PBEsol predicts that Al$_2$CoNi in No. 123 (remark: doubtful) has a mean magnitude of the group velocity on the Fermi surface of 3.818 10⁵ m/s.